Calculated properties

1. tellurium at the Σ9 (221)[1-10] symmetric tilt grain boundary in fcc silver, one solute atom per 0.76 nm²: r2SCAN meta-GGA (remark: this method missed its lab check) impurity segregation energy from substitutional solution in bulk silver, energetically most favourable site (negative if bound) -0.34 eV